4H-SiC in P63mc, Sn on C's site, 4H polytype, hexagonal (h) C site, neutral, 1e20 defects/cm³, averaged over directions by PBEsol (partly with r²SCAN force constants) + T-matrix and Boltzmann transport (remark: the same calculation in r2SCAN missed its lab check; from a small supercell, whose images affect the defect strongly) -> phonon heat conductivity at a temperature of 200 K 197 W m⁻¹ K⁻¹, phonon heat conductivity at a temperature of 400 K 107 W m⁻¹ K⁻¹, phonon heat conductivity at a temperature of 600 K 77.5 W m⁻¹ K⁻¹
gallium monoarsenide, tin-on-gallium substitution, charge state +1, free-carrier scattering neglected, defect concentration 1 × 10²⁰ cm⁻³ by r²SCAN + T-matrix and Boltzmann transport (remark: this method missed its lab check on dopants that give free carriers; the defect's scattering is probably a little low) -> phonon heat conductivity at a temperature of 200 K 51.7 W m⁻¹ K⁻¹, phonon heat conductivity at a temperature of 400 K 26.0 W m⁻¹ K⁻¹, phonon heat conductivity at a temperature of 600 K 17.0 W m⁻¹ K⁻¹